Simulation summary

When MnBeGeSiAs4 (I-4) is calculated with r²SCAN (remark: doubtful: the gap is so narrow that the bands may be crossed or inverted), the computed band gap Eg is 0.03 eV.

When Ga6Ag2SrBa (Amm2) is calculated with HISS, the computed band gap Eg is 0.00 eV.

When GaN (P42/mnm) is calculated with SCAN0, the computed band gap Eg is 4.07 eV. Measurements on GaN (wurtzite, P63mc) find a band gap of 3.4 eV (at Γ).

We ran r2SCAN+SOC on Ru4ZrHf3Sb4 (P-43m) and found that its computed band gap Eg is 0.00 eV.

We ran HSE on LiFeO2 (P2/c) and found that its computed band gap Eg is 3.47 eV.

When Al2CaC2 (P-3m1) (-3.6% biaxial strain in the (0001) plane, other dimensions held) is calculated with r²SCAN, the computed band gap Eg is 1.08 eV.

When SnAlHf4C2 (P-6m2) is calculated with r2SCAN+SOC, the computed band gap Eg is 0.00 eV.

When ordered Mg0.5Zn0.5O (R-3m) is calculated with revM06, the computed band gap Eg is 6.36 eV. Experiment gives Mg0.5Zn0.5O (alloy) a band gap of 4.5 eV (film, metastable solid solution).

When Pd3TeS3Se2 (Cm) is calculated with GGA-PBEsol, the computed band gap Eg is 0.00 eV.

When SrPtGe3 (I4mm) is calculated with vdW-DF3-opt2, the computed band gap Eg is 0.00 eV. As measured, SrPtGe3 (I4mm) has a band gap of 0 eV (BaNiSn3 type, a metal, no gap).

When ZnCa3O4 (Cmmm) (-1.6% uniaxial strain along [001]) is calculated with DD-RSH-CAM, the computed band gap Eg is 6.14 eV.

When MgZn3S3Se (Amm2) (-3% biaxial strain in the (001) plane) is calculated with HSE, the computed band gap Eg is 3.06 eV.

When GaMnInF6 (P312) (+3% biaxial strain in the (0001) plane, other dimensions held) is calculated with GW (G0W0 from r2SCAN), the computed band gap Eg is 6.32 eV.

When Pd7In (I4/mmm) (+3% uniaxial strain along [100]) is calculated with v2-sregTM, the computed band gap Eg is 0.00 eV.

When chalcopyrite AgGaS2 (I-42d) is calculated with DFT-LDA, the computed band gap Eg is 0.87 eV. When AgGaS2 (I-42d) is measured, the band gap is 2.56 eV.

When BiTl2Ag3O6 (C2/m) (+1.6% biaxial strain in the (100) plane, other dimensions held) is calculated with TASK, the computed band gap Eg is 1.59 eV.

We ran HSE on GdSeF (P4/nmm) (on the lattice of GdSF) and found that its computed band gap Eg is 1.23 eV.

We ran WC on ordered Sc0.75Al0.25N (C2/m) (+1.5% biaxial strain in the (001) plane) and found that its computed band gap Eg is 0.21 eV.

When CdZn3S3Te (P3m1) (at 0.5 GPa) is calculated with OFR2, the computed band gap Eg is 0.37 eV.

We ran PBEsol+DMFT on GaLiNiSr (R3m) and found that its computed band gap Eg is 0.00 eV.

When IrCsSe2 (R-3m) is calculated with HSE, the computed band gap Eg is 1.94 eV.

When rutile VO2 (at 4.5 GPa) is calculated with BLYP+SOC, the computed band gap Eg is 0.00 eV. Experimentally, VO2 (P21/c) at ambient pressure has a band gap of 0.7 eV (300 K).

When CdCu2GeSe3S (P1) is calculated with HSE, the computed band gap Eg is 1.03 eV.

When ZnSr4 (Pm-3m) (on the lattice of Sr4Ag) is calculated with HSE, the computed band gap Eg is 0.00 eV.